DFT results

1. Cd2Zn4SeS5 in P1: SCAN (remark: doubtful: it includes the strain energy of another functional's geometry) excess enthalpy over a mechanical mixture of Cc CdZn2Se3 and Cc CdZn2S3 3.660 meV/atom
2. CdZn2SeS2 in Cc: MS-B86bl (remark: doubtful: it includes the strain energy of another functional's geometry) excess enthalpy over a mechanical mixture of Cc CdZn2Se3 and Cc CdZn2S3 4.612 meV/atom